{"compound": "ZnInGaO4", "space_group": "R3m", "system": "Li replacing Zn, ordered model, charge -1, no free-carrier scattering, 1e20 defects/cm³", "method": "PBEsol (partly with r2SCAN force constants) + T-matrix and Boltzmann transport", "remark": "the same calculation in r2SCAN missed its lab check on dopants that give free carriers; the defect's scattering is probably a little low; the real, disordered material conducts heat much less well", "lattice thermal conductivity at 300 K (along c) [W/(m K)]": 15.7}
{"compound": "4H-SiC", "space_group": "P6_3mc", "system": "interstitial Ni, 4H polytype, charge +1, 1 unpaired electron, no free-carrier scattering, 1e20 defects/cm³", "method": "r2SCAN + T-matrix and Boltzmann transport", "remark": "this method missed its lab check on dopants that give free carriers; the defect's scattering is probably a little low; leaves out scattering by the defect's spin or reorientation; rough, as its electronic state depends on the k-points", "lattice thermal conductivity at 300 K (perpendicular to c) [W/(m K)]": 165, "lattice thermal conductivity at 300 K (along c) [W/(m K)]": 146}
{"compound": "zincite (ZnO)", "system": "interstitial Mg, charge +2, no free-carrier scattering, 1e20 defects/cm³", "method": "HSE06 (partly with r2SCAN force constants) + T-matrix and Boltzmann transport", "remark": "the same calculation in r2SCAN missed its lab check on dopants that give free carriers; the defect's scattering is probably a little low; rough, as an atom is too loosely held to be harmonic", "lattice thermal conductivity at 300 K (perpendicular to c) [W/(m K)]": 31.0, "lattice thermal conductivity at 300 K (along c) [W/(m K)]": 26.4}
{"compound": "wurtzite AlN", "space_group": "P6_3mc", "system": "Pt replacing Al, charge +1, 2 unpaired electrons, no free-carrier scattering, 1e20 defects/cm³, averaged over directions", "method": "HSE06 (partly with r2SCAN force constants) + T-matrix and Boltzmann transport", "remark": "the same calculation in r2SCAN missed its lab check on dopants that give free carriers; the defect's scattering is probably a little low; leaves out scattering by the defect's spin or reorientation", "lattice thermal conductivity at 300 K (with only the defect's force-constant change) [W/(m K)]": 158}